Li2 Mn1 Nb2 O7 [I4/mmm]
functional: DFT-r2SCAN
highest spin moment of any atom: 4.630 μB

Mg3 S2 Sn1 Te2 [P4/mmm]
functional: PET-OMat-S (machine-learned potential)
C$_{44}$: 20.92 GPa
Poisson's ratio (Voigt–Reuss–Hill average): 0.260
longitudinal sound velocity v$_{l}$ (polycrystalline): 4.403 km s⁻¹
isotropic aggregate V$_{S}$: 2.506 km s⁻¹
Debye temperature Θ$_{D}$ from the average sound velocity: 285.1 K